formula  case  theory  result
NH3 adsorbed on bare Cu(110)  coverage 0.93 per nm², intact  rev-vdW-DF2  shortest N_ads–Cu_surf bond distance 2.05 angstrom
N2H4 on clean Cu2O(111)  adsorbed as the whole molecule, 0.81 per square nanometre  r²SCAN+rVV10  shortest N_ads–Cu_surf bond distance 1.91 angstrom; shortest N-H···O hydrogen bond length, from adsorbate H to acceptor O 2.11 angstrom; largest Δr(N–N) upon adsorption 0.036 angstrom; largest Δr(N–H) upon adsorption 0.012 angstrom